Computed values

Task: estimate the r2SCAN result for post-spinel manganese(II,III) oxide.
Answer: calculated density 5.41 g/cm^3, formation energy with respect to competing phases 46 meV per atom and crystal binding energy relative to isolated atoms 5.04 eV/atom
Experiment gives Mn3O4 (I41/amd) a cohesive energy of 3226.6 kJ/mol (298 K). Experiment gives Mn3O4 (hausmannite, I41/amd) a density of 4.856 g/cm³ (natural mineral, specific gravity).